{"compound": "Si(111) surface with each topmost Si atom capped by one CH3", "system": "surface C atom (bonded to 3 H and Si; level with the surface's top heavy atom; one of 9 alike)", "method": "r2SCAN ΔSCF on r2SCAN+rVV10 geometries", "core-level C 1s binding energy (from the vacuum level, calibrated to one measured line) [eV]": 288.08}
{"compound": "wurtzite GaN doped with 16.7% La on the cation sites", "system": "(0001)-oriented film at +3% biaxial strain, single Ga40La8N48 special quasirandom structure, lowest unconstrained polarization-switching path found for 48 formula units", "method": "r2SCAN+rVV10", "volume per cation site (at the transition state) [Å³]": 26.77, "c/a ratio (at the transition state)": 1.556, "theoretical band gap (at the transition state) [eV]": 1.41}
{"compound": "amorphous InGaZnO4 of low density (5.24 g/cm³)", "system": "O atom (neighbours Ga at 1.89 Å (which has 4 O), In at 2.12 Å (3 O), In at 2.15 Å (5 O); 3.39 Å from the defect) at an O vacancy (charge 0; the missing O was bonded to 2 In and 2 Zn; nearest metals In at 1.5 Å, Zn at 2.3 Å, In at 2.3 Å, Zn at 3.3 Å and Ga at 3.4 Å)", "method": "LAK ΔSCF on r2SCAN geometries", "remark": "not checked against measurements; a learned potential made the glass", "core-level O 1s binding-energy shift (relative to its element's mean in the defect-free film) [eV]": -0.20}
{"compound": "Cu", "system": "substitutional Li dopant", "method": "r2SCAN", "remark": "the same calculation in PBEsol missed its lab check", "relaxation volume [Å³]": 0.4, "slope of the formation energy with tensile biaxial strain in the (111) plane [meV/%]": -5, "slope of the formation energy with tensile strain under uniaxial stress along [100] [meV/%]": -1}
{"compound": "reaction Mo(N(CH3)2)3* → Mo(N(CH3)2)2* + N(CH3)2* on Mo(110)", "method": "optB88-vdW//rev-vdW-DF2", "remark": "the same calculation in rev-vdW-DF2 missed its lab check", "activation barrier from the adsorbed reactant [eV]": 0.54}
{"compound": "reaction H2O* + O* → 2 OH* on Si-terminated C54-TiSi2(111)", "method": "rev-vdW-DF2", "remark": "not checked against measurements", "reaction energy (each species adsorbed separately) [eV]": -0.25}
{"compound": "pristine iridium (111) substrate", "system": "Cl atom (bonded to Mo, and to Ir of the surface; Cl-Mo 2.41 Å, Cl-surface Ir 2.39 Å; one of 2 alike) of intact adsorbed MoCl5, θ = 0.98 nm⁻²", "method": "PBEsol ΔSCF on r2SCAN+rVV10 geometries", "remark": "not checked against measurements; may be in another magnetic state", "core-level Cl 2p3/2 binding-energy shift (relative to Cl bonded to H in gaseous HCl, after adding the adsorbate-free surface's work function) [eV]": -3.31}
{"compound": "rutile TiO2 with 1 O replaced by N and 1 interstitial hydrogen in a supercell of 8 formula units", "system": "minimum-energy configuration among those examined, no residual stress, sp. gr. Cm, rutile parent-cell axes (a ≤ b)", "method": "r2SCAN+rVV10", "remark": "not checked against measurements; from finite fields, so perhaps 2-3% low", "optical permittivity along a": 6.35, "optical permittivity along b": 6.47, "optical permittivity along c": 7.59}